adsorbed S atom on the Rh(110) surface, 1.6 S/nm², most stable site by rev-vdW-DF2 => largest displacement of a host atom 0.12 Å, strain energy of the host lattice 0.12 eV
B at a subsurface interstitial site of Ru(10$\bar{1}$0), B coverage of 1.4 atoms/nm², most favorable site at most 2.15 Å beneath the surface by rev-vdW-DF2 (remark: a host atom moved far off its site) => largest displacement of a host atom 1.22 Å, strain energy of the host lattice 2.26 eV
subsurface N interstitial at the Si-terminated ZrSi$_2$(021) surface, axes c < a < b, the most weakly bound atom of an adsorbed layer of 4.9 N atoms/nm² (3 per cell), with the others left on the surface, most stable site 2.58 to 5.16 Å deep by rev-vdW-DF2 => largest displacement of a host atom (in the cell, from all its N atoms together) 0.42 Å, strain energy of the host lattice (in the cell, from all its N atoms together) 1.68 eV
subsurface interstitial F under the Mo(100) surface, 1.3 F atoms/nm², most stable site up to 2.15 Å deep by rev-vdW-DF2 => largest displacement of a host atom 0.96 Å, strain energy of the host lattice 2.29 eV
atomic H on the Al-terminated θ-CuAl2(001) surface, 1.4 H atoms/nm², most stable site by rev-vdW-DF2 => largest displacement of a host atom 0.48 Å, strain energy of the host lattice 0.16 eV
atomic B on the N-terminated ε-TaN(10-11) surface, 1.2 B/nm², most stable site by rev-vdW-DF2 => largest displacement of a host atom 0.28 Å, strain energy of the host lattice 1.18 eV
atomic O on the Co/Si-terminated CoSi(100) surface, the most weakly bound atom of an adsorbed layer of 10.3 O atoms/nm² (8 per cell), with the others left on the surface, most stable site by rev-vdW-DF2 (remark: metastable, as a structure with a displaced host atom lies lower) => largest displacement of a host atom (in the cell, from all its O atoms together) 0.80 Å, strain energy of the host lattice (in the cell, from all its O atoms together) 3.05 eV
transition state for diffusion of Cl into the Si-terminated C49-TiSi2(021) surface, axes a < c < b, 1.2 Cl atoms/nm², between its most stable site up to 2.37 Å deep and that 2.37 to 4.73 Å deep by rev-vdW-DF2 (remark: the real surface would probably be partly covered by its own adatoms; the saddle leads to a state with a displaced host atom) => largest displacement of a host atom 1.20 Å, strain energy of the host lattice 4.75 eV